DFT results

intermediate species in the vapor-phase ligand exchange of WO(CH₃)₃F with Al(CH₃)₃ producing WO(CH₃)₄ and Al(CH₃)₂F, singlet, with both the reactant and the product bonds by ωB97X-D3(BJ) (ωB97X-V for some structures) -> ΔS(298 K, 1 bar) relative to separated reactants -214.9 J/(mol K)
unpassivated clean InN(101̄0) surface, reaction GeH4(g) → GeH3* + H* (dissociative adsorption; GeH3 goes to the In atom and H to the N atom) at two bonded surface atoms (bare In and bare N), slab model with a 1.61 nm² lateral cell by RPBE//r2SCAN+rVV10 (remark: not checked against measurements) -> adsorption energy before reaction (negative if bound) 0.11 eV, reaction energy from separated reactants to product -2.00 eV